First-principles data

compound & space group & system & functional & remark & result \\
\hline
Nb$_3$B$_2$ & P4/mbm, tetragonal & - & LDA & - & electronic DOS in a window of about ±0.4 eV centered on the Fermi energy 0.316 states/eV per atom \\
Al$_8$WTi$_3$ & Amm2, orthorhombic & substitutional Mn impurity at the Ti site (site 2 of 3), 1 in 9 & r²SCAN & - & electronic DOS in a window of about ±0.4 eV centered on the Fermi energy 0.467 states/eV per atom; spin polarization near the Fermi level 1.72 %; net spin magnetization integrated over the cell 3.207 μB; largest local magnetic moment (spin contribution) 3.341 μB \\
Ni$_3$Co$_4$Fe$_7$ & P4/mmm, tetragonal & substitutional Zn impurity at the Fe site (site 3 of 4), 14.3% Zn & PBEsol & - & electronic DOS in a window of about ±0.4 eV centered on the Fermi energy 0.943 states/eV per atom; spin polarization near the Fermi level -62.80 %; net spin magnetization integrated over the cell 24.83 μB; largest local magnetic moment (spin contribution) 2.764 μB \\
In$_4$Ag$_3$ & Amm2, orthorhombic & substitutional Cd impurity at the In site (11-fold site), 12.5% Cd & PBEsol & doubtful & electronic DOS in a window of about ±0.4 eV centered on the Fermi energy 0.317 states/eV per atom \\
PbSiGe$_2$ & R3m, rhombohedral & - & PBEsol & - & electronic DOS in a window of about ±0.4 eV centered on the Fermi energy 0.186 states/eV per atom \\
Ti$_2$ZrHf$_2$N$_5$ & R-3m, rhombohedral & - & PBE & - & electronic DOS in a window of about ±0.4 eV centered on the Fermi energy 0.359 states/eV per atom \\
AlTi$_4$Si$_4$Ge$_3$ & C2, monoclinic & - & PBEsol & - & electronic DOS in a window of about ±0.4 eV centered on the Fermi energy 0.442 states/eV per atom; alloy formation enthalpy from the Fdd2 parent compounds TiSiGe and TiAlSi -10.19 meV atom⁻¹ \\
Ag & - & substitutional Pd dopant, 1 in 27 & PBE & - & electronic DOS in a window of about ±0.4 eV centered on the Fermi energy 0.340 states/eV per atom \\